First-principles data

compound & symmetry & case & experimental value & functional & remark & result \\
\hline
AB-type thermal ALD process for NiSi$_{2}$ on Si-terminated NiSi$_{2}$(111) (A = Ni(tmeda)Cl$_{2}$, B = SiH$_{2}$Cl$_{2}$) & - & doses: 10 Pa for 2 s then 100 Pa for 10 s, with 5 s purges, tmeda: tetramethylethylenediamine & - & a mean-field microkinetic model on rev-vdW-DF2 (worse than guessing on published processes) & this model missed its lab check; growth from the precursor alone may be false; the model has no sink for the precursor's carbon, so any that stays limits growth; some by-products' volatility is assumed; saturation is unsure, as dense layers rebuild the surface; self-limited growth, off the film's composition & net areal density of Ni atoms added per cycle at 200 °C 0.39 atoms/nm²; net areal density of Si atoms added per cycle at 200 °C 0.20 atoms/nm² \\
a-In–Ga–Zn–O with cation ratio In:Ga:Zn = 1:3:2 & - & O atom (bonded to 1 In and 2 Zn; 3.87 Å from the defect) at interstitial H (charge -1; as a hydroxyl; nearest metals Zn at 2.6 Å, In at 2.6 Å, In at 2.7 Å, Ga at 3.0 Å and Ga at 3.1 Å) & - & DFT (r2SCAN) & not checked against measurements; a learned potential made the glass; metals trap two of the electrons, and in HSE06 such forms are almost never as stable as charge +1; without the cell's charged background, about 0.2 eV higher per unit of positive charge; with the core hole its sign may differ & initial-state ΔBE(O 1s) vs. the O mean in the defect-free film -0.46 eV; initial-state O 1s core-level binding energy shift relative to the same atom in the defect-free structure -0.29 eV \\
hydroxylated α-Al$_{2}$O$_{3}$(0001) surface with 15.3 bridging OH groups per nm² & - & C atom (in C6H6N; bonded to N and 2 C) of the adsorbed product of the step OH* + aniline → NHPh* + H2O, surface coverage 0.73 nm⁻² & - & PBEsol ΔSCF on r²SCAN+rVV10 geometries & the product may have lower forms & C 1s core-electron binding energy (CEBE) from the adsorbate-free substrate's vacuum level on a scale anchored to one measured line 289.64 eV \\
epsilon-H$_{2}$Hf & I4/mmm, No. 139 & - & a = 4.882 Å (tetragonal, 298 K, face-centred tetragonal cell) & RPBE & - & cell parameter a 3.511 Å; unit-cell parameter c 4.341 Å \\
gas-phase reaction Ga(vinyl)Cl2 → GaHCl2 + C2H2 & - & - & - & PBE0-D3(BJ) & - & magnitude of the imaginary frequency at the transition state 820 cm⁻¹; d(C-H) of the breaking bond in the transition state 1.771 Å; d(Ga-C) of the breaking bond in the transition state 2.083 Å; Ga-H distance of the forming bond at the TS 1.631 Å \\
zinc-blende BP & - & F$_{\mathrm{P}}$ center & - & DD-RSH-CAM & - & emission bandwidth at room temperature for electron capture by a center of charge +1 0.23 eV \\
polar orthorhombic (Pca21) HfO2 & - & clamped to the polar phase's (001) plane at 0% biaxial strain, in its own lowest orientation & - & DFT (PBEsol) & not checked against measurements & relative energy with respect to the ferroelectric Pca2_1 film 0.0 meV per formula unit \\
isolated Nb atom on a suspended pristine 1H-MoS$_{2}$ monolayer & - & - & - & RPBE on r²SCAN+rVV10 geometries & the same calculation in r2SCAN+rVV10 missed its lab check; a lower state that displaces an atom of the sheet isn't counted & −ΔE$_{ads}$ at the most stable site, relative to the free atom 2.16 eV \\
B(CH$_{3}$)$_{3}$ + Zn(C$_{2}$H$_{5}$)$_{2}$ → B(CH$_{2}$CH$_{3}$)(CH$_{3}$)$_{2}$ + Zn(C$_{2}$H$_{5}$)(CH$_{3}$) TS (ligand exchange, gas phase) & - & step 1 of the 2-step path with 2S+1 = 1 & - & ωB97X-D3(BJ) & - & absolute value of the imaginary frequency 222 cm⁻¹; r(B–Zn) for the extra bond linking the two reactants 2.28 Å; Mayer bond order (MBO) of the additional B–Zn bond linking the reactants 0.12; Hirshfeld partial charge summed over the first reactant's atoms -0.16 e \\
amorphous In-Zn oxide (In:Zn = 1:3) & - & Zn atom (bonded to 5 O; 3.46 Å from the defect) at interstitial H (charge -1; as H on metal; nearest metals Zn at 1.7 Å, Zn at 1.8 Å, Zn at 2.5 Å, Zn at 2.6 Å and Zn at 3.0 Å) & - & LAK on r²SCAN geometries & such values missed their lab check; a learned potential made the glass; usually not the lowest form at this charge; includes a lasting rearrangement of the glass & QCC C_Q for Zn-67 29.4 MHz \\
model 3 of the SiO$_{2}$/Si(001) interface & - & O atom (bonded to 2 Si at 1.61 to 1.68 Å with an angle of 131°; 3.1 Å from the defect's centre; 1.5 Å into the amorphous SiO2 from the interface) at a Si dangling bond (backed by three Si, a centre of the Pb family) (charge -1; 0.7 Å into the Si from the interface) in a stack & - & PBEsol ΔSCF on HSE06 geometries & atoms' shifts narrowly missed their lab check; one small model of the interface & O 1s chemical shift relative to the same atom in the absence of the defect -0.61 eV; initial-state contribution to the O 1s core-level shift relative to the same atom without the defect -0.56 eV; final-state component of the O 1s CLS vs. the same atom in the defect-free cell -0.05 eV \\
clean (110) surface of tungsten & - & reaction HfI4 → HfI3* + I*, 1.13 nm² supercell, gas pressure 10 Pa & - & transition-state theory on optB88-vdW//r²SCAN+rVV10 & r2SCAN+rVV10 missed its lab check on sticking probabilities & Arrhenius parameter E$_{a}$ for the rate constant from the adsorbed state at 250 °C 0.17 eV; log10(k/s⁻¹) from the adsorbed state at 250 °C 10.6; log10 of the forward rate per site in s⁻¹ at 250 °C, ignoring the reverse reaction 3.9 \\
otherwise H-terminated Si(001)-(2×1) with nonrebonded SB steps & - & reaction SiH2Cl2(g) → SiHCl2* + H* (dissociative adsorption) at two neighbouring atoms of a step's edge (bare Si and bare Si), slab model with a 4.73 nm² lateral cell & - & transition-state theory on r²SCAN+rVV10 & this method missed its lab check on barriers; a spin crossing wasn't calculated & log k (base 10, s⁻¹) referenced to the adsorbed state, T = 800 °C 10.7; log k (base 10, s⁻¹) referenced to the adsorbed state, T = 1000 °C 10.9 \\
polar orthorhombic (Pca21) ZrO2 with La on 6.25% of the cation sites and compensating vacancies on 1.56% of the O sites & - & (001) film at -1% biaxial strain, one quasi-random Zr30La2O63 cell & - & DFT (LDA) & not checked against measurements & a-axis lattice constant 5.187 Å; lattice constant b 4.991 Å; c lattice parameter 5.114 Å \\
Mg–P pair (neutral atoms, isolated) & - & most stable electronic state found within the spin-unrestricted approach & - & scalar-relativistic r²SCAN & - & net number of unpaired spins at a separation of 0.125 Å 3; net number of unpaired spins at a separation of 0.15 Å 3; net number of unpaired spins at a separation of 0.2 Å 1; net number of unpaired spins at a separation of 0.25 Å 1; net number of unpaired spins at a separation of 0.3 Å 1; net number of unpaired spins at a separation of 0.45 Å 1 \\
surface decomposition of SiH$_{2}$Br* to SiHBr* + H* on the Si termination of tetragonal-phase MoSi$_{2}$(112) & - & - & - & optB88-vdW//rev-vdW-DF2 & not checked against measurements & ΔE$_{r}$ (each adsorbed species calculated separately) -0.28 eV \\
Si-N bond breaking by H2O (NH$_{3}$-assisted, aqueous, Si3N4 cluster model Si(NH$_{2}$)$_{3}$-NHSiH$_{3}$) & - & with 3 extra explicit water molecules and 1 M etchant, via an associative route & - & ωB97M-V/C-PCM//B3LYP-D4 & this method missed its lab check; ωB97M-V's Si-N barriers are far below those from measured etch rates & largest free energy barrier at 25 °C measured from the reactants or any preceding minimum 88.0 kJ/mol; log10 of the per-bond transition state theory rate in s⁻¹ at 25 °C in 1 M etchant -2.6 \\
dissociative electron attachment to gas-phase ClNO yielding Cl⁻ and NO & - & - & - & PBE0-D3(BJ)//ωB97X-D3(BJ) & not checked against measurements & thermochemical onset at 0 K -1.85 eV \\
zinc and silicon co-doped GaN, hexagonal BN-like polymorph with planarity enforced, 25% and 25% of cation sites respectively & - & σ = 0, single SQS configuration, Ga$_{24}$Zn$_{12}$Si$_{12}$N$_{48}$ & - & DFT (LDA) & not checked against measurements & a-axis lattice constant 3.235 Å; c lattice parameter 4.588 Å \\
Ir(111) with a quarter monolayer of O adsorbed at fcc hollows in a (2×2) pattern & - & N atom (in C6H14NSi; bonded to 2 C and Si) of reacted SiH3(NiPr2) (split into C6H14NSi (on Ir and O), 2 × H (on Ir) and OH (with O from the slab, with no bond to the surface)), surface coverage 0.98 nm⁻² & - & RPBE ΔSCF on r²SCAN+rVV10 geometries & not checked against measurements; other products may be lower & chemical shift of the nitrogen 1s binding energy relative to nitrogen bound to 2 C and Si in SiH$_{3}$(NiPr$_{2}$) vapour, after adding the work function that the surface has before adsorption -0.68 eV \\
bixbyite In2O3 & Ia-3 & B on O's site & - & hybrid DFT (HSE06) & - & nearest-neighbour B–O distance, charge state +5 1.46 Å; B dopant offset from the lattice site at q = +5 2.56 Å; nearest-neighbour B–O distance, charge state +4 1.46 Å; B dopant offset from the lattice site at q = +4 2.60 Å; nearest-neighbour B–O distance, charge state +3 1.47 Å; B dopant offset from the lattice site at q = +3 2.65 Å \\
amorphous InGaZnO4 of low density (4.75 g/cm³) & - & Zn atom (neighbours O at 1.85, 1.88, 1.92 and 2.47 Å; nearest metal Ga at 2.94 Å; 3.18 Å from the defect) at interstitial H (charge +1; as a hydroxyl; nearest metals Ga at 2.4 Å, In at 2.7 Å, Zn at 2.9 Å, In at 2.9 Å and Zn at 3.2 Å) & - & r²SCAN ΔSCF & not checked against measurements; a learned potential made the glass; without the cell's charged background, about 0.2 eV higher per unit of positive charge & ΔE$_{B}$(Zn 2p) with respect to the pristine-film Zn average 0.50 eV \\
a-InGaO (In:Ga = 1:1) & - & O atom (bonded to 3 In; 3.97 Å from the defect) at interstitial H (charge +1; as a hydroxyl; nearest metals In at 2.7 Å, In at 2.7 Å, In at 2.7 Å, Ga at 3.0 Å and In at 3.3 Å) & - & HSE06 on r²SCAN geometries & such values missed their lab check; a learned potential made the glass & ¹⁷O quadrupolar coupling constant C_Q 4.95 MHz \\
gas-phase dissociation SeMe(vinyl) → Se(vinyl) + CH3 & - & - & - & PBE0-D3(BJ)//ωB97X-D3(BJ) & not checked against measurements & energy required to break the bond at T = 0 K 2.57 eV \\
gaseous Al(N(CH3)2)2F & - & - & - & PBE0-D3(BJ) & - & Al-N bond length (central atom to ligand) 1.764 Å; Al-F bond length (central atom to ligand) 1.656 Å; intrinsic atomic orbital (IAO) charge on the central Al 1.39 e; Bader atomic charge at the Al centre 2.47 e \\
wurtzite OZn & P6$_{3}$mc, No. 186 & La$_{\mathrm{Zn}}$ center, direction-averaged, defect charge +1, carrier-phonon scattering not included & - & PBEsol (partly with r²SCAN force constants) + T-matrix and Boltzmann transport & the same calculation in r2SCAN missed its lab check on dopants that give free carriers; the defect's scattering is probably a little low & critical defect density n$_{c}$ for a 10% loss of lattice thermal conductivity (LTC) at room temperature 5.3e+18 per cm³; critical defect density n$_{c}$ for a 50% loss of lattice thermal conductivity (LTC) at room temperature 1.3e+20 per cm³ \\
gaseous Cu(OOH) & - & - & - & ωB97X-D3(BJ) & - & dipole moment μ 4.51 D \\
C49 HfSi2 & Cmcm & - & - & DFT (PBEsol) & not checked against measurements & areal ballistic conductance for transport normal to the (111) plane 0.368 ×10¹⁵ S/m²; direction-averaged specific Sharvin conductance 0.331 ×10¹⁵ S/m² \\
clean (111) surface of platinum & - & reaction HfCl4 → HfCl3* + Cl* at a full inhibitor layer of 3-hexyne (bound by hexyne → C6H9* + ½ H2; 3.0 per nm²), less one molecule per cell,, 1.67 nm² of surface per supercell & - & optB88-vdW//r²SCAN+rVV10 & not checked against measurements & ΔE$_{TS}$ (vs. separated reactants) -0.80 eV; activation barrier relative to the adsorbed state 0.41 eV; TS energy on the inhibited surface relative to that on the uninhibited surface, each at its best site 0.43 eV; final-state energy with products adsorbed, relative to reactants at infinite separation -0.84 eV \\
gas-phase reaction GaF → Ga + F & - & - & - & PBE0-D3(BJ) & - & Ga-F bond distance to the departing ligand in the reactant complex 1.783 Å; total Wiberg-Mayer bond order to the leaving ligand 0.75; inverse compliance constant of the breaking bond 327 N/m; q$_{Bader}$(LG), reactant (LG = leaving group) -0.77 e; D$_{e}$ to unrelaxed fragments 573 kJ/mol \\
reconstructed, initially clean β-Si$_{3}$N$_{4}$(0001) slab with 3 F substituted for each of 5.3 N atoms per nm² & - & reaction N(surface) + 3 HF(g) → 3 F(surface) + NH3(g), periodic surface cell, 1.50 nm² in area & - & HSE06//r²SCAN+rVV10 & not checked against measurements; a rebuilt layer, which a real surface needn't reach; its edge-sharing tetrahedra may be unusually reactive & integral reaction energy at this coverage, averaged from zero coverage -5.37 eV; avg. reaction energy, initial coverage 4.0 nm⁻², final coverage as stated -2.73 eV \\
CH$_{3}$C(CH$_{2}$)CH$_{3}$* on Rh(111) & - & - & - & rev-vdW-DF2 & - & shortest adsorbate-to-substrate C–Rh bond distance 2.13 Å; longest carbon-carbon bond length in the adsorbate 1.51 Å \\